| formula | case | method | remark | result |
|---|---|---|---|---|
| initially bare Ir(111), after adsorbing 11.8 O per nm² | reaction 1/2 O2(g) → O(surface), 0.76 nm² cell | r2SCAN+rVV10 | this method missed its lab check; a rebuilt layer, which a real surface needn't reach | mean ΔE_rxn from zero up to this coverage -1.52 eV; incremental reaction energy, averaged from 7.9 per nm² up to this coverage -0.97 eV |
| previously adsorbate-free (110) face of rutile-structure GeO2 loaded with 8.4 HF per square nanometer | reaction HF(g) → HF(surface, split or whole), cell area 1.07 nm² | RPA@PBEsol//r2SCAN+rVV10 | not checked against measurements; sensitive to the slab's thickness | mean ΔE_rxn from zero up to this coverage -1.13 eV |
| initially bare W(110), after adsorbing 1.2 N per nm² | reaction 1/2 N2(g) → N(surface), 0.85 nm² cell | r2SCAN+rVV10 | this method missed its lab check | mean ΔE_rxn from zero up to this coverage -2.16 eV |
| HfN (100) surface, bare before adsorption, with 2.5 × 10¹⁴ F atoms/cm² adsorbed | reaction F(g) → F(surface), cell area 0.81 nm² | RPBE//r2SCAN+rVV10 | not checked against measurements | mean ΔE_rxn from zero up to this coverage -5.95 eV |
| fluorinated anatase TiO2(001) (4.7 nm⁻² terminal F) after O→F exchange of 3.1 O nm⁻², 2 F per O | reaction O(surface) + 2 HF(g) → 2 F(surface) + H2O(g), cell area 1.28 nm² | HSE06//r2SCAN+rVV10 | not checked against measurements; a rebuilt layer, which a real surface needn't reach | mean ΔE_rxn from zero up to this coverage -1.14 eV; incremental reaction energy, averaged from 2.3 per nm² up to this coverage -1.21 eV |
| HF/m-WO3(001) at a coverage of 1.8 HF per nm², starting from the clean surface | reaction HF(g) → HF(surface, split or whole), cell area 1.08 nm² | rev-vdW-DF2//r2SCAN+rVV10 | not checked against measurements | mean ΔE_rxn from zero up to this coverage -0.87 eV; incremental reaction energy, averaged from 0.9 per nm² up to this coverage -1.03 eV |
| bare Pd(111) following bromine adsorption, 15.3 × 10¹⁴ cm⁻² Br added | reaction Br(g) → Br(surface), cell area 0.79 nm² | r2SCAN+rVV10 | this method missed its lab check; a rebuilt layer, which a real surface needn't reach; its electronic state is in doubt; r2SCAN+rVV10's magnetism here may be an artefact | mean ΔE_rxn from zero up to this coverage -2.32 eV |
| initially bare rutile SnO2(110), after replacing 0.8 O per nm² by S | reaction O(surface) + H2S(g) → S(surface) + H2O(g), cell area 1.29 nm² | rev-vdW-DF2//r2SCAN+rVV10 | not checked against measurements; sensitive to the slab's thickness | mean ΔE_rxn from zero up to this coverage -0.68 eV |